First-principles data

r²SCAN+rVV10 gives tin ditelluride (SnTe₂) (#194) (remark: doubtful) a lowest optical phonon at the zone centre (negative if imaginary) of -29.81 cm⁻¹.
OFR2 gives Sc₃InN₄ (#221) (under 1.5 GPa) a calculated smallest direct gap of 0.844 eV.
PBEsol predicts that La2Ag2SiSn (P3m1) has a density of states within about 0.2 eV of the Fermi level of 0.206 states/eV per atom, a shear modulus (Hill average) of 39.35 GPa, a Young's modulus (Hill average) of 100.5 GPa, an elastic constant C11 of 146.2 GPa, an elastic constant C12 of 65.66 GPa and an elastic constant C13 of 53.32 GPa.
HSEsol gives Au₅Cd (#189) a density of states within about 0.2 eV of the Fermi level of 0.231 states/eV per atom.
optB88-vdW gives Cs₃Nb₂BiO₉ (#164) a formation energy of -2.29 eV per atom.
LAK gives Cs₂KTl₃I₆ (#8) a calculated band gap of 3.27 eV.
PET-OMat-S (machine-learned potential) gives K₂V₂Br₅Cl (#38) (remark: not the ground state; without LO-TO splitting) a highest zone-center phonon of 291 cm⁻¹.
HSE06 gives Rh₃PtAl₄ (#47) (under 1.5 GPa) a calculated band gap of 0.00 eV.
PBEsol gives Cu₂Al₂SeS₃ (#5) (uniaxial strain ε = +1% along [010]) a volume of 18.8 Å³ per atom.
mBEEF gives Mg₈In (#139) a formation energy of -0.04 eV per atom.
r²SCAN+D3(BJ) predicts that NbMoSSe₃ (#156) has a volume of 20.6 Å³ per atom.
LDA gives RhIn6 (P4/mmm) a density of states within about 0.2 eV of the Fermi level of 0.488 states/eV per atom.
HSE06 gives BaPdZnIn (#160) (keeping the BaAuZnIn lattice) a calculated band gap of 0.00 eV.
PBEsol predicts that MgY₂Au (#123) has a bulk modulus of 59 GPa.
HSE06 predicts that MgCdZn₂O₄ (#25) has a calculated smallest direct gap of 2.320 eV.
HSE06+BSE gives AlGaV₂O₈ (#8) a binding energy of the lowest direct exciton of 1.135 eV, an energy of the lowest bright exciton of 3.018 eV and a refractive index at 589 nm with excitons of 2.369.
HSE12s predicts that TaPt₂ (#71) has a density of states within about 0.2 eV of the Fermi level of 0.434 states/eV per atom and a mean Fermi velocity of 7.228 10⁵ m/s.
r²SCAN gives BeZnTe2 (P-4m2) (+0.8% uniaxial strain along [110]) an energy relative to the unstrained cell of 0.139 meV/atom and a uniaxial stress, positive in tension of 0.460 GPa.
LDA predicts that MgCd3S2Se2 (R3m) (on the lattice of MgPb3S2Se2) has a calculated band gap of 0.35 eV.
evGW@r²SCAN gives Mg₄SSe₃ (#160) a calculated smallest direct gap of 4.873 eV.
revM06 gives Sr₄SbBr₅ (#12) a calculated band gap of 3.34 eV.
r²SCAN gives V₃Cu₄ (#191) a formation energy of 0.24 eV per atom.
PBEsol predicts that CdSnSSe (#166) has an elastic constant C44 of 29.66 GPa, a Poisson's ratio (Hill average) of 0.333, a longitudinal speed of sound in a polycrystal of 4.035 km/s, a transverse speed of sound in a polycrystal of 2.021 km/s and an elastic Debye temperature of 237.2 K.
PBEsol gives Sc₂InTe (#160) a density of 5.631 g/cm³, a mean distance to the nearest neighbour of 2.899 Å, a lattice constant a of 3.762 Å, a lattice constant c of 23.99 Å and a mean distance from the Te site to its 6 nearest neighbours of 2.857 Å.